Computed values

## calcium copper silicide (CaCuSi2) in Cmcm, (110) slab
r2SCAN meta-GGA results
surface formation energy: 0.86 J/m^2

## B4 MgS
Boltzmann equation in r2SCAN results
Wigner coherence term as a fraction of the total lattice thermal conductivity at 300 K (r2SCAN, Boltzmann transport): 0.18 %
r2SCAN Boltzmann-transport lattice thermal conductivity anisotropy (highest/lowest direction) at 300 K: 1.06
lattice thermal conductivity along the least conductive direction at 300 K (BTE, r2SCAN): 39.77 W m⁻¹ K⁻¹
r2SCAN BTE mode-averaged phonon linewidth normalized by frequency at 300 K: 0.63 %
directionally averaged lattice thermal conductivity κL at 300 K from the r2SCAN phonon BTE: 40.59 W m⁻¹ K⁻¹
mean phonon thermal conductivity κph at 300 K and 20 nm grain size calculated with the r2SCAN functional: 9.55 W m⁻¹ K⁻¹

## titanium molybdenum nitride (TiMoN2) in R-3m
HSE06 hybrid DFT results
theoretical band-gap energy: 0.00 eV

## CaZrB2O6 in R-3
r2SCAN with independent particles and HSE06's gap results
Abbe number Vd: 52.6
spread in the absorption edge across light polarizations: 0.09 eV
high-frequency dielectric constant ε∞ in the independent-particle approximation: 3.13
theoretical maximum solar cell efficiency for a film 500 nm thick: 0.0 %
optical absorption coefficient α at 589 nm: 0.00 per μm

## Dy3SbO3 in C2/m
r2SCAN0 results
ΔHf: -3.21 eV atom⁻¹

## CaScO4B in Pnma
r2SCAN, Reuss's bound at 300 K results
r2SCAN Reuss-averaged bulk modulus at 300 K: 114.8 GPa

## Ti3Fe in Immm
r2SCAN meta-GGA results
magnetization M: 0.12 μB per atom

## hafnium titanium antimonide (HfTiSb) in I4/mmm, spin-orbit: if heavy
the Boltzmann equation for a metal (on r2SCAN's electron-phonon coupling, with PBEsol's spin-orbit correction) results
phonon-limited electrical resistivity at 300 K (r2SCAN, including any spin-orbit correction): 27.95 uOhm cm
phonon-limited resistivity along the most conductive direction at 300 K: 21.75 uOhm cm
resistivity anisotropy ρ_max/ρ_min: 2.99
electronic mean free path ℓ at T = 300 K from r²SCAN, with any spin–orbit coupling correction included: 6.5 nm
Drude momentum relaxation time of electrons at 300 K in r2SCAN, with any spin-orbit coupling correction included: 14.4 fs
electrical resistivity of a square nanowire 8 nm wide at 300 K (r2SCAN, with any SOC correction): 39.4 uOhm cm

## Y3AlN2 in P63/mmc
r2SCAN, with independent particles results
film extinction coefficient at 365 nm: 1.36
index of refraction of the film at 365 nm: 1.94

## SnCu2TeS2 in Cmc21
HSE06 hybrid DFT results
theoretical direct band gap: 0.73 eV

## Ta5Al3B in P63/mcm, (11-20) surface
r2SCAN meta-GGA results
workfunction: 4.66 eV

## Bi2NdO4Cl in P4/mmm
BSE on r2SCAN results
Cl K-edge linear dichroism: 0.10 Mb
energy of the first Cl K-edge peak below the conduction band minimum (BSE): -2.9 eV